DFT results

[r²SCAN+rVV10] Ca3Ag6Sn5 (Immm): ΔHf = -0.37 eV/atom